Computed values

* In4Ga2N3As3 [P3m1], +2.25% biaxial strain in the (0001) plane, other dimensions held: GGA-PBEsol density of states within about 0.4 eV of the Fermi energy 0.151 states/eV per atom, strain-induced change in total energy 10.18 meV atom⁻¹, mean biaxial stress (tension positive) 3.653 GPa
* Ag₈In₃Sb [R3m]: HSEsol (remark: doubtful: the k-mesh, or the interpolation on it, may be too coarse) density of states within about 0.4 eV of the Fermi energy 0.226 states/eV per atom
* VW₄Ge₃ [I4/mcm], -0.75% biaxial strain parallel to (001): r²SCAN (remark: doubtful: the average over energy may be far from the value at the Fermi level itself, and can even change the other way) density of states within about 0.4 eV of the Fermi energy 0.497 states/eV per atom
* HfCo₈ [I4/mmm], ferromagnetic (001) planes stacked antiferromagnetically: TM density of states within about 0.4 eV of the Fermi energy 2.029 states/eV per atom, largest single-site spin moment (m_max) 0.000 μ_B
* GaAl₂B₅N₈ [P3m1]: rVV10 density of states within about 0.4 eV of the Fermi energy 0.094 states/eV per atom
* V₄Fe₇RhSi₄ [P4̄3m]: r²SCAN (remark: doubtful) density of states within about 0.4 eV of the Fermi energy 0.673 states/eV per atom, spin polarization around the Fermi energy 51.22 %, largest single-site spin moment (m_max) 1.160 μ_B
* Sc₄AgZn₂Al [C2/m], chemically ordered, R3̄m: GGA-PBEsol density of states within about 0.4 eV of the Fermi energy 0.810 states/eV per atom
* AuSnSb [P-43m]: DFT-LDA (remark: doubtful) density of states within about 0.4 eV of the Fermi energy 0.352 states/eV per atom
* Pt₂GeSn [Fdd2]: GGA-PBEsol density of states within about 0.4 eV of the Fermi energy 0.402 states/eV per atom, isotropic shear modulus μ (Hill approximation) 42.54 GPa, E_VRH 116.8 GPa, frequency of the highest optical mode at Γ in the computed cell 218.7 cm-1, configurational energy (Pmmn ordering taken as zero) 10.20 meV atom⁻¹, Poisson's ratio (Hill) 0.372
* CrTe3Se8 [P-3m1]: PBEsol+SOC density of states within about 0.4 eV of the Fermi energy 0.370 states/eV per atom, largest single-site spin moment (m_max) 2.640 μ_B, magnitude of the largest atomic orbital magnetic moment 0.004 μ_B
* ZrTiFe2Ir2Ga2 [I-4]: MS-B86bl density of states within about 0.4 eV of the Fermi energy 0.422 states/eV per atom
* HfZr2TiTe8 [P2/m], at 2 GPa: TM density of states within about 0.4 eV of the Fermi energy 0.366 states/eV per atom